Q: What does HSE06-D3(BJ)//r2SCAN+rVV10 with a ωB97M-V cluster correction give for the reaction AlCl3(g) → AlCl2* + Cl* (dissociative adsorption) at the two atoms of one dimer (bare Si and bare Si) on silicon (001)-2x1 passivated with chlorine except at the sites involved (cell area 2.36 nm²) (remark: not checked against measurements)?
A: The reactant adsorption energy (negative if bound) is -2.03 eV and the energy of reaction from isolated reactants to product is -2.03 eV.